Computed values

HSE06 gives an interstitial Co atom in corundum (aluminum(III) oxide) (charge 0, spin 1/2, about C1 symmetry, nucleus: O with 4 Al at 1.82 to 2.22 Å and 1 Co at 1.97 Å, 1.97 Å from the atom with the most spin) (remark: this charge is never the stable one) a ¹⁷O principal hyperfine coupling constant (smallest in magnitude) of 1.31 MHz, an oxygen-17 hyperfine interaction tensor eigenvalue with the middle absolute value of 6.28 MHz, an oxygen-17 hyperfine interaction tensor eigenvalue farthest from zero of -9.58 MHz and a core-polarisation term of the isotropic ¹⁷O HFCC of 0.88 MHz. r²SCAN predicts that an interstitial S atom in tantalum(III) nitride (TaN) (P-62m, no. 189) (another low-energy configuration, substitutional S on the N sublattice with the ejected N left off-lattice, S with 5 Ta and 3 N neighbors and 0.20 Å from the closest N site of the perfect crystal) has a S LVM energy (lowest of 3 modes, fixed host) of 52 meV, a S LVM energy (middle of 3 modes, fixed host) of 57 meV and a highest vibrational mode energy ħω of S (host atoms fixed) of 68 meV. HSE06-D3(BJ)//r2SCAN+rVV10 with a ωB97M-V cluster correction predicts that the etch step H(g) → H (on the site's neighbour Ge), with the surface's Ge-Ge parted (the first reaction of H• near the Ge-Ge back bond of (*Ge)3GeH) on H/Ge(111) at a coverage of one H on every top-layer Ge atom (1.25 nm² surface cell) (remark: not checked against measurements) has an energy change on forming the product from the separated reactants of -0.71 eV. r²SCAN gives Nb migration by the vacancy mechanism in RhAl (Pm-3m) (on Al's site, paired with a vacancy of Al, rich limits set by the pure elements or spontaneous vacancies, ignoring other compounds) (remark: this method missed its lab check; diffusion in real samples may be far faster) a diffusion activation energy at the equilibrium vacancy concentration under Rh-rich conditions of 2.84 eV and a diffusion activation energy at the equilibrium vacancy concentration under Al-rich conditions of 4.62 eV.